* AlH(N(CH3)2)* decomposition to AlH* and N(CH3)2* over Mo(110): optB88-vdW//rev-vdW-DF2 (remark: this method puts whole depositions too far uphill; a bond is so stretched that an adsorbate may be little more than its pieces) reaction energy for separately adsorbed reactants and products 0.01 eV
* breakup of surface-bound CH3O into surface-bound CH3 and O fragments on (021)-oriented, Si-terminated C49 TiSi2 (crystal axes chosen so that a < c < b): r2SCAN+rVV10//rev-vdW-DF2 (remark: not checked against measurements) reaction energy for separately adsorbed reactants and products -1.23 eV
* Al2O3 (amorphous), reaction Al-O + HF → Al-F + H-O of one molecule with one Al-O bond, mean over 3 typical bonds: r2SCAN on r2SCAN+rVV10 geometries (remark: the same calculation in r2SCAN+rVV10 missed its lab check on reaction energies; a learned potential made the glass; the search is unsure in glasses with a metal; many such bonds gave no path; at some sites the attacked bond doesn't fully break) reaction energy ΔE referenced to the isolated molecule and the bare glass, negative if favorable 0.02 eV
* dissociation of adsorbed CH3CC into adsorbed CH2CC and H on Ru(0001): rev-vdW-DF2 (remark: not checked against measurements) reaction energy for separately adsorbed reactants and products 0.14 eV